DFT results

rev-vdW-DF2 predicts that the reaction MoO2(acac)2(g) + 2 Si2H6(g) → Mo(s) + 2 CH3CCC(CH3)O(g) + 4 SiO(g) + 7 H2(g) (acac: acetylacetonate) (remark: this method missed its lab check, putting depositions too far uphill) has an electronic energy change of the reaction, ΔE of 9.66 eV, a ΔG_rxn (200 °C, each gas at 1 bar) of 2.12 eV, a ΔG_rxn (300 °C, each gas at 1 bar) of 0.71 eV and a ΔG_rxn (400 °C, each gas at 1 bar) of -0.69 eV.